Simulation summary

Calculations on thermal ALD of CoSi on Co/Si-terminated CoSi(100) from CoH(PF3)4, then SiH2Cl2 (doses: 10 Pa for 2 s then 100 Pa for 10 s, with 5 s purges) with a mean-field microkinetic model on RPBE//rev-vdW-DF2 (worse than guessing on published processes) (remark: this model missed its lab check; growth from the precursor alone may be false; no growth of CoSi; that may be false, as this functional puts deposition too far uphill) yield a net Co GPC at 400 °C of 0.00 atoms/nm² and a net Si GPC at 400 °C of 0.00 atoms/nm². Calculations on thermal ALD of CoSi2 on Si-terminated CoSi2(111) from Co(iPr-amd)2, then Si2Cl6, then H2 (doses: 10 Pa for 2 s then 100 Pa for 10 s then 100 Pa for 10 s, with 5 s purges, iPr-amd: N,N'-diisopropylacetamidinate) with a mean-field microkinetic model on rev-vdW-DF2 (worse than guessing on published processes) (remark: this model missed its lab check; growth from the precursor alone may be false; the precursor already loosens a ligand as it lands; the model has no sink for the precursor's carbon, so any that stays limits growth; saturation is unsure, as dense layers rebuild the surface; self-limited growth, off the film's composition, with solid C favoured; growth that counts as self-limited may still rise with the dose) yield a net Co GPC at 300 °C of 4.8 atoms/nm² and a net Si GPC at 300 °C of 0.092 atoms/nm².